When C2N2O3 in Pnma is calculated with PBEsol+D3(BJ) (remark: doubtful: it includes the strain energy of another functional's geometry), the E_form is 0.45 eV atom⁻¹. When wurtzite indium antimonide is calculated with r2SCAN+D3(BJ) (remark: doubtful: it includes the strain energy of another functional's geometry), the E_form is -0.21 eV atom⁻¹. In the lab, InSb (F-43m) shows a formation enthalpy of -7.44 kcal/mol (298 K). When PdTiSc in P-62m is calculated with BEEF-vdW (remark: doubtful: it includes the strain energy of another functional's geometry), the E_form is -0.42 eV atom⁻¹. We ran HSE06 hybrid DFT on Ni2SbPO8 in Imm2 and found that its E_form is -1.33 eV atom⁻¹. We ran DFT (PBEsol) on Fe6O in P-31m and found that its E_form is -0.08 eV atom⁻¹. We ran PET-MAD-S 1.6 (machine-learned potential) on NbHf3C2Si2 in P-3m1 (P-3m1-ordered, unlike-pair fraction 17%) and found that its E_form is -0.81 eV atom⁻¹. When Ag3POSe3 in Cm is calculated with r2SCAN meta-GGA, the E_form is -0.42 eV atom⁻¹. When Sr3Mo2Se7 in I4/mmm is calculated with TPSS (remark: doubtful: it includes the strain energy of another functional's geometry), the E_form is -1.01 eV atom⁻¹. When CBrN in I4mm is calculated with PET-MAD-S 1.6+D3(BJ) (machine-learned potential), the E_form is 0.39 eV atom⁻¹. In experiments on CBrN (Pmmn), the formation enthalpy is 33.58 kcal/mol (298 K). We ran r2SCAN+rVV10 on Al6Pt2CaSr in Amm2 and found that its E_form is -0.72 eV atom⁻¹. When In2NbZr3C2 in P3m1 is calculated with HSE06 hybrid DFT, the E_form is -0.79 eV atom⁻¹. We ran r2SCAN meta-GGA on AuCu8 in I4/mmm and found that its E_form is -0.01 eV atom⁻¹. We ran PET-OMAD-S (machine-learned potential) on AlNb8 in I4/mmm and found that its E_form is -0.03 eV atom⁻¹. We ran r2SCAN meta-GGA on AuAl in P21/m and found that its E_form is -0.41 eV atom⁻¹. When AuAl (β) is measured, the formation enthalpy is -77.4 kJ/mol. When Fr2PtF5 in P4/mmm is calculated with DFT (PBEsol), the E_form is -2.07 eV atom⁻¹. When Ir4Co4RhNb3 in P2/m is calculated with HSE06 hybrid DFT (remark: doubtful: it includes the strain energy of another functional's geometry), the E_form is -0.28 eV atom⁻¹.